{"compound": "Sc₄Tm₃S₈", "space_group": "#166", "method": "PBE", "modulus of rigidity [GPa]": 55, "E [GPa]": 136}
{"compound": "sodium hexafluorophosphate", "space_group": "#225", "method": "PBE", "modulus of rigidity [GPa]": 9, "E [GPa]": 24}
{"compound": "GaV₃H₂", "space_group": "#40", "method": "r²SCAN", "modulus of rigidity [GPa]": 99, "E [GPa]": 250}
{"compound": "IrTlGe4", "space_group": "I4/mcm", "method": "r²SCAN", "modulus of rigidity [GPa]": 22, "E [GPa]": 57}